Computed values

Within DD-PBE0, diffusion of the O self-interstitial along the (01-12) twin boundary in corundum Al2O3 (in the 0 charge state) (remark: the same calculation in r2SCAN missed its lab check) is found to have a barrier height for diffusive migration along [2-1-10] of 2.18 eV, a barrier height for diffusive migration along [01-1-1] of 1.06 eV, a lowest-direction migration energy relative to bulk of -0.60 eV and a migration barrier in the easiest direction minus the bulk's, plus the segregation energy of -1.42 eV. Within optB86b-vdW on r2SCAN geometries, interstitial Zn (Zn_i) diffusion in tetragonal Ta (P4_2/mnm, #136) (remark: not checked against measurements; activation energies built on it missed their lab check) is found to have an energy barrier for migration parallel to [001] of 0.87 eV and a 3D migration barrier of 0.99 eV. Interstitial Co (Co_i) diffusion in orthorhombic TiSi2 (Cmcm, #63) (cell edges ordered a < c < b) was studied in PBEsol on r2SCAN geometries (remark: not checked against measurements), where its energy barrier for migration parallel to [100] equals 3.70 eV, its upper-bound migration barrier for diffusion in the (010) plane equals 3.94 eV, its upper bound on the 3D migration barrier equals 3.94 eV and its formation energy of the highest transition state for Co migration, referenced to bulk Co equals 3.33 eV. Ta diffusing by the vacancy mechanism in cubic ScAl (Pm-3m, #221) (substitutional on the Al site, paired with V_Al) was studied in RPBE on r2SCAN geometries (remark: not checked against measurements; the whole cell distorts, so it may depend on the cell's size; an upper bound; activation energies built on it missed their lab check), where its 3D migration barrier equals 2.55 eV and its maximum saddle-point energy of the dopant-moving jumps, with the lowest dopant–vacancy pair as zero equals 2.10 eV. Within RPBE on r2SCAN geometries, Ru diffusing by the vacancy mechanism in cubic Al (Fm-3m, #225) (substitutional on the Al site, paired with V_Al) (remark: not checked against measurements) is found to have a 3D migration barrier of 1.80 eV, a maximum saddle-point energy of the dopant-moving jumps, with the lowest dopant–vacancy pair as zero of 1.80 eV and a solute–vacancy binding enthalpy at 0 K (positive when the pair is bound) of -0.06 eV. diffusion of the pair of substitutional Fe and a vacancy on Ti sites along the Σ3 (112)[1-10] symmetric tilt grain boundary in rock-salt TiN was studied in DFT (r2SCAN) (remark: not checked against measurements), where its barrier height for diffusive migration along [1-10] equals 2.68 eV, its barrier height for diffusive migration along [11-1] equals 4.09 eV, its lowest-direction migration energy relative to bulk equals -0.54 eV and its migration barrier in the easiest direction minus the bulk's, plus the segregation energy equals -1.95 eV. Within hybrid DFT (HSE06), Na migration by the interstitial mechanism in zinc-blende GaSb (F-43m) (path: the lowest for long-range travel, charge +1) (remark: not checked against measurements) is found to have a barrier height for migration of 0.92 eV, a pressure derivative of the migration barrier, dE_m/dP of 6.2 Å³, a ∂Em/∂ε_biax in the (001) plane, tensile strain positive of -24 meV/%, a lowest (signed) strain coefficient of the migration energy among orientations, under uniaxial tension along [110] of -33 meV/% and a maximum strain derivative of the migration barrier over orientations, uniaxial stress along [110] (tensile strain positive) of 10 meV/%. Within DFT (PBEsol), diffusion of the pair of substitutional Cu and a vacancy on Al sites along the Σ5 (310)[001] symmetric tilt grain boundary in CsCl-type RhAl (remark: not checked against measurements) is found to have a barrier height for diffusive migration along [001] of 1.33 eV, a barrier height for diffusive migration along [1-30] of 4.62 eV, a lowest-direction migration energy relative to bulk of -1.18 eV and a migration barrier in the easiest direction minus the bulk's, plus the segregation energy of -1.55 eV. Within DFT (r2SCAN), interstitial Ta (Ta_i) diffusion in zincblende BN (path: the lowest for long-range travel, charge +2) (remark: not checked against measurements) is found to have a barrier height for migration of 2.39 eV, a pressure derivative of the migration barrier, dE_m/dP of 1.4 Å³, a rate of change of the diffusion barrier with equibiaxial tensile strain in the (001) plane, lowest value over orientations of -91 meV/%, a dE_m/dε for in-plane biaxial strain, (001) plane (ε > 0 in tension, max. over orientations) of -9 meV/%, a lowest (signed) strain coefficient of the migration energy among orientations, under uniaxial tension along [110] of -167 meV/% and a maximum strain derivative of the migration barrier over orientations, uniaxial stress along [110] (tensile strain positive) of 101 meV/%. Within PBEsol on r2SCAN geometries, interstitial Ti (Ti_i) diffusion in cubic ZrC (Fm-3m, #225) (remark: not checked against measurements) is found to have a 3D migration barrier of 1.58 eV and a formation energy of the highest transition state for Ti migration, referenced to bulk Ti of 7.83 eV. Within DFT (r2SCAN), interstitial Ag (Ag_i) diffusion in hexagonal V2AlC (P6_3/mmc, #194) (remark: not checked against measurements) is found to have a migration barrier within the (001) plane of 0.31 eV, an upper bound on the 3D migration barrier of 7.94 eV and a formation energy of the highest transition state for Ag migration, referenced to bulk Ag of 4.28 eV. Within DFT (PBEsol), diffusion of the pair of substitutional Mo and a vacancy on Al sites in bulk L12 Al3Sc (remark: not checked against measurements) is found to have a migration energy (Em) of 1.96 eV. diffusion of the interstitial H along the Σ19 (331)[1-10] symmetric tilt grain boundary in diamond-cubic Si (in the -1 charge state) was studied in DFT (r2SCAN) (remark: not checked against measurements; no finite-size charge correction; a filled level lies in the conduction band, so the defect's own charge may not be the cell's), where its barrier height for diffusive migration along [11-6] equals 0.93 eV and its lowest-direction migration energy relative to bulk equals -0.18 eV. diffusion of the interstitial H in bulk tetragonal MoSi2 was studied in RPBE (remark: the same calculation in r2SCAN missed its lab check), where its migration energy (Em) equals 0.36 eV. Interstitial Cd (Cd_i) diffusion in tetragonal TiAlN2 (I4_1/amd, #141) (ordered alloy) was studied in PBEsol on r2SCAN geometries (remark: not checked against measurements; a lower, disordered structure isn't counted), where its energy barrier for migration parallel to [100] equals 2.09 eV, its 3D migration barrier equals 2.34 eV and its formation energy of the highest transition state for Cd migration, referenced to bulk Cd equals 14.20 eV. Within DFT (r2SCAN), interstitial Hf (Hf_i) diffusion in sinoite (Si2N2O) (path: the lowest for long-range travel along one line, charge +2) (remark: not checked against measurements) is found to have a barrier height for migration of 1.24 eV and a pressure derivative of the migration barrier, dE_m/dP of 3.8 Å³. Ir diffusing by the vacancy mechanism in hexagonal MoC (P-6m2, #187) (substitutional on the C site, paired with V_C) was studied in RPBE on r2SCAN geometries (remark: not checked against measurements; an upper bound; activation energies built on it missed their lab check), where its migration barrier within the (001) plane equals 2.95 eV, its upper bound on the 3D migration barrier equals 4.16 eV and its maximum saddle-point energy of the dopant-moving jumps, with the lowest dopant–vacancy pair as zero equals 1.41 eV. Within PBEsol on r2SCAN geometries, Ni diffusing by the vacancy mechanism in cubic HfC (Fm-3m, #225) (substitutional on the C site, paired with V_C) (remark: not checked against measurements; activation energies built on it missed their lab check) is found to have a 3D migration barrier of 3.01 eV and a maximum saddle-point energy of the dopant-moving jumps, with the lowest dopant–vacancy pair as zero of 1.26 eV. Re diffusing by the vacancy mechanism in hexagonal TiB2 (P6/mmm, #191) (substitutional on the Ti site, paired with V_Ti) was studied in PBEsol on r2SCAN geometries (remark: not checked against measurements; activation energies built on it missed their lab check), where its migration barrier within the (001) plane equals 7.31 eV, its upper bound on the 3D migration barrier equals 9.27 eV and its maximum saddle-point energy of the dopant-moving jumps, with the lowest dopant–vacancy pair as zero equals 7.31 eV. diffusion of the pair of substitutional Mg and a vacancy on Al sites along the coincidence interface of Al3Sc(111) with O-terminated α-quartz SiO2(0001) (commensurate 3:4 interface supercell, rotated 30°, SiO2 strained 1.7%/1.7%) was studied in DFT (r2SCAN) (remark: this method missed its lab check; an idealized interface; a lower structure may exist), where its barrier height for diffusive migration along [10-1] equals 2.79 eV, its barrier height for diffusive migration along [-12-1] equals 2.79 eV, its lowest-direction migration energy relative to bulk equals 1.70 eV and its migration barrier in the easiest direction minus the bulk's, plus the segregation energy equals -1.41 eV. diffusion of the interstitial O along the coincidence interface of tetragonal MoSi2(110) with two sheets of graphene (lattice-matched at 4:13 surface cells with a 13.9° twist, mismatch strain of 2.1% and 1.8% taken up by graphene) was studied in RPBE+D4 (remark: the same calculation in r2SCAN missed its lab check; an idealized interface), where its barrier height for diffusive migration along [-111] equals 0.62 eV, its activation energy for in-plane migration normal to [-111] equals 0.62 eV, its lowest-direction migration energy relative to bulk equals -0.20 eV and its migration barrier in the easiest direction minus the bulk's, plus the segregation energy equals -4.54 eV. Y diffusing by the vacancy mechanism in cubic NbC (Fm-3m, #225) (substitutional on the Nb site, paired with V_Nb) was studied in RPBE on r2SCAN geometries (remark: not checked against measurements; the ideal crystal is unstable in this method; activation energies built on it missed their lab check), where its 3D migration barrier equals 4.69 eV and its maximum saddle-point energy of the dopant-moving jumps, with the lowest dopant–vacancy pair as zero equals 4.09 eV. Within PBEsol on r2SCAN geometries, Mn diffusing by the vacancy mechanism in orthorhombic TiSi (Pnma, #62) (substituting for Ti, with an Ti vacancy partner, cell setting b < c < a) (remark: not checked against measurements; activation energies built on it missed their lab check) is found to have an energy barrier for migration parallel to [010] of 3.18 eV, an upper bound on the 3D migration barrier of 3.67 eV and a maximum saddle-point energy of the dopant-moving jumps, with the lowest dopant–vacancy pair as zero of 2.25 eV. diffusion of the pair of substitutional O and a vacancy on N sites along the (10-13) twin boundary in WC-type TaN was studied in DFT (r2SCAN) (remark: not checked against measurements), where its barrier height for diffusive migration along [1-210] equals 2.68 eV, its barrier height for diffusive migration along [30-3-2] equals 5.25 eV, its lowest-direction migration energy relative to bulk equals -1.39 eV and its migration barrier in the easiest direction minus the bulk's, plus the segregation energy equals -5.63 eV. Within PBEsol on r2SCAN geometries, Sc diffusing by the vacancy mechanism in hexagonal WC (P-6m2, #187) (substitutional on the W site, paired with V_W) (remark: not checked against measurements; activation energies built on it missed their lab check) is found to have a migration barrier within the (001) plane of 3.96 eV, an upper bound on the 3D migration barrier of 4.04 eV and a maximum saddle-point energy of the dopant-moving jumps, with the lowest dopant–vacancy pair as zero of 1.48 eV. Re diffusing by the vacancy mechanism in trigonal W2C (P-31m, #162) (substitutional on the W site, paired with V_W) was studied in DFT (r2SCAN) (remark: not checked against measurements; activation energies built on it missed their lab check), where its energy barrier for migration parallel to [001] equals 2.77 eV, its upper bound on the 3D migration barrier equals 3.16 eV and its maximum saddle-point energy of the dopant-moving jumps, with the lowest dopant–vacancy pair as zero equals 2.76 eV. Within optB86b-vdW on r2SCAN geometries, interstitial W (W_i) diffusion in cubic Ni3Si (Pm-3m, #221) (remark: not checked against measurements) is found to have a 3D migration barrier of 1.55 eV and a formation energy of the highest transition state for W migration, referenced to bulk W of 6.19 eV. Interstitial Li (Li_i) diffusion in hexagonal Hf (P6_3/mmc, #194) was studied in DFT (r2SCAN) (remark: not checked against measurements; activation energies built on it missed their lab check), where its energy barrier for migration parallel to [001] equals 0.28 eV and its 3D migration barrier equals 0.71 eV. Within RPBE on r2SCAN geometries, V migration by the vacancy mechanism in Mo3Si (Pm-3n) (on Mo's site, paired with a vacancy of Mo) (remark: not checked against measurements; activation energies built on it missed their lab check) is found to have a 3D migration barrier of 2.76 eV and a maximum saddle-point energy of the dopant-moving jumps, with the lowest dopant–vacancy pair as zero of 2.76 eV. Within RPBE on r2SCAN geometries, Mo diffusing by the vacancy mechanism in hexagonal NbB2 (P6/mmm, #191) (substitutional on the Nb site, paired with V_Nb) (remark: not checked against measurements; activation energies built on it missed their lab check) is found to have a migration barrier within the (001) plane of 5.44 eV, an upper bound on the 3D migration barrier of 7.93 eV and a maximum saddle-point energy of the dopant-moving jumps, with the lowest dopant–vacancy pair as zero of 4.92 eV. Within PBEsol on r2SCAN geometries, Au diffusing by the vacancy mechanism in tetragonal Ru2Al3 (I4/mmm, #139) (substitutional on the Ru site, paired with V_Ru) (remark: not checked against measurements; an upper bound; activation energies built on it missed their lab check) is found to have a migration barrier within the (001) plane of 3.42 eV, an upper bound on the 3D migration barrier of 6.78 eV and a maximum saddle-point energy of the dopant-moving jumps, with the lowest dopant–vacancy pair as zero of 2.53 eV. Within DFT (r2SCAN), interstitial N (N_i) diffusion in B1 TaC (path: the lowest for long-range travel) (remark: not checked against measurements) is found to have a barrier height for migration of 1.05 eV, a pressure derivative of the migration barrier, dE_m/dP of -1.0 Å³, a ∂Em/∂ε_biax in the (001) plane, tensile strain positive of 34 meV/% and a dE_m/dε (uniaxial stress ∥ [100], tensile ε > 0) of 15 meV/%.